Calculated properties

DFT-r2SCAN predicts that Zn₂PtO₄ in P4₃22 (600 K) has a lattice component of thermal conductivity (κl) of 8.9 W/m-K, a lattice thermal conductivity κl in the absence of isotopic disorder of 9.0 W/m-K, a lattice thermal conductivity at a grain size of 100 nm of 4.4 W/m-K, a lattice thermal diffusivity αL of 2.6 mm²/s, a constant-volume volumetric heat capacity ρc_v of 3.46 MJ/(m³ K) and a Cv-weighted anharmonic phonon linewidth as % of frequency of 3.2.
r²SCAN+U gives CaVO₂ in R3̄m (600 K) a lattice component of thermal conductivity (κl) of 14 W/m-K, a lattice thermal conductivity κl in the absence of isotopic disorder of 14 W/m-K, a lattice thermal conductivity at a grain size of 100 nm of 10 W/m-K, a lattice thermal diffusivity αL of 4.1 mm²/s, a constant-volume volumetric heat capacity ρc_v of 3.37 MJ/(m³ K) and a Cv-weighted anharmonic phonon linewidth as % of frequency of 1.8.